Computed values

Within r²SCAN+rVV10, Cl2O2PtSe2Tm2 (space group P-3m1) (temperature: 300) is found to have a lattice thermal conductivity in r2SCAN with dispersion forces at 300 K in the best direction of 39.4 W/(m K), a mean lattice thermal conductivity with one isotope of each element at 300 K by the Boltzmann equation in r2SCAN of 27.80 W/(m K), a share of the heat-carrying phonons' scattering that is by four-phonon collisions at 300 K by the Boltzmann equation in r2SCAN of 5 %, a free path beyond which half of the heat is carried at 300 K by the Boltzmann equation in r2SCAN of 126.1 nm, a lattice thermal conductivity along a at 300 K by the Boltzmann equation in r2SCAN of 39.37 W/(m K) and a lattice thermal conductivity along b at 300 K by the Boltzmann equation in r2SCAN of 39.37 W/(m K).

YbMgGe (space group Pnma) was studied in DFT-r2SCAN, where its volume equals 22.3 Å³/atom.

CeOs4P12 (space group Im-3) was studied in DFT-r2SCAN, where its volume equals 15.6 Å³/atom.

La3ZrSb5 (space group P63/mcm) was studied in r²SCAN+rVV10, where its highest plasma frequency of any direction equals 4.64 eV and its difference between the highest and the lowest plasma frequency equals 2.87 eV.

Within DFT-HSE06, the lithium yttrium carbide LiYC (space group P4/nmm) is found to have a density of 4.40 g/cm³.

Within r²SCAN+rVV10, Cs2Ge2S5 (space group C2/c) is found to have a net magnetic moment of 0.00 μB/atom.

Within DFT-r2SCAN, the silver gold iodide Ag2AuI3 (space group C2) is found to have a formation energy of -0.21 eV/atom.

Within DFT-r2SCAN, NaRhH3 (space group Pm-3m) is found to have a formation energy of -0.34 eV/atom.

the niobium nitride Nb3N4 (space group P6_3/m) was studied in DFT-r2SCAN, where its formation energy equals -1.02 eV/atom.

the calcium copper phosphide CaCu2P2 (space group I4/mmm) was studied in r²SCAN+rVV10, where its volume equals 15.4 Å³/atom.

Within r²SCAN+rVV10, the barium gallium telluride BaGa2Te4 (space group I-4) is found to have a density of 5.17 g/cm³, an energy above competing phases of 62 meV/atom and a cohesive energy of 3.48 eV/atom.

lithium metagallate (space group I-42d) was studied in r²SCAN, of the electrons alone, at long wavelengths, where its refractive index equals 1.769 and its birefringence equals 0.045. In the lab, LiGaO2 (Pna21) shows a refractive index of 1.7768 (single crystal, at 500 nm, middle principal value).

Within Boltzmann equation in PET-MAD, on a structure that the potential relaxed and DFT didn't, F2N3P2Tl (space group Fdd2) (temperature: 300) is found to have a mean lattice thermal conductivity at 300 K by the Boltzmann equation in a learned potential of 2.17 W/(m K), a lattice thermal conductivity in its best direction at 300 K by the Boltzmann equation in a learned potential of 2.48 W/(m K), a lattice thermal conductivity in its worst direction at 300 K by the Boltzmann equation in a learned potential of 1.90 W/(m K), a ratio of the best direction's lattice thermal conductivity to the worst's at 300 K by the Boltzmann equation in a learned potential of 1.30, a mean lattice thermal conductivity with one isotope of each element at 300 K by the Boltzmann equation in a learned potential of 2.17 W/(m K) and a mean width of the phonons, as a share of their frequency, at 300 K by the Boltzmann equation in a learned potential of 2.6 %.

α-mercury(II) sulfide was studied in HSE06 with spin-orbit coupling, where its excess of the least direct gap over the band gap by HSE06 with spin-orbit coupling equals 0.07 eV and its narrowing of HSE06's band gap by spin-orbit coupling equals 0.02 eV.

Within DFT-r2SCAN, ThRuSn (space group P4/nmm) is found to have a net magnetic moment of 0.00 μB/atom.

F7Hg2Sb (space group P2/m) was studied in the Bethe-Salpeter equation (on r²SCAN's bands), where its binding energy of the lowest singlet exciton by the Bethe-Salpeter equation equals 0.827 eV, its height of the first bright exciton above the lowest singlet equals 0.000 meV, its separation of the lowest singlet from the first that isn't dark equals 0.000 meV, its total oscillator strength of the first bright exciton equals 3.57 per nm³, its best-polarised oscillator strength of the first bright exciton equals 10.7 per nm³ and its height of the lowest singlet exciton above the lowest triplet equals 690.2 meV.

Within r²SCAN, from the optical spectrum, the barium silver germanide BaAg2Ge2 (space group I4/mmm) is found to have a plasma energy of the free electrons of 5.16 eV.

Within r²SCAN+rVV10, B3C2Y2 (space group Cmmm) is found to have a density of 4.62 g/cm³, an energy above competing phases of 5 meV/atom, a cohesive energy of 6.77 eV/atom and a states at Fermi level of 0.29 per eV per atom.

Within DFT-HSE06, LiCdInS2 (space group P3m1) is found to have a calculated band gap of 1.67 eV.

Within r²SCAN+rVV10, for the best-conducting or the mean polarisation, the sodium lithium nitride NaLi3N (space group P3m1) is found to have a photon energy at which transitions between bands give an ε2 of 1 for the best-conducting or the mean polarisation of 1.40 eV and an energy of the lowest plasmon for the best-conducting or the mean polarisation of 1.55 eV.

Within DFT-r2SCAN, the lithium platinum phosphide Li2PtP (space group R-3m) is found to have a volume of 14.6 Å³/atom.

Within DFT-r2SCAN, the titanium molybdenum antimonide Ti4MoSb (space group P4/mmm) is found to have a volume of 17.2 Å³/atom.

B3CNb3 (space group Cmcm) was studied in DFT-r2SCAN, where its formation energy equals -0.78 eV/atom.

Ba2ZrSnO6 (space group P4/mmm) was studied in DFT-r2SCAN, where its hole mass in the lightest direction equals 1.36 mₑ, its hole mass in the heaviest direction equals 2.58 mₑ, its density-of-states mass of the holes equals 5.23 mₑ, its holes' distance to the next band at their edge equals 0.00 eV, its holes' least distance to the next band, among the states near their edge equals 0.00 eV and its distance from the holes' edge to the other spin's equals 0.00 eV.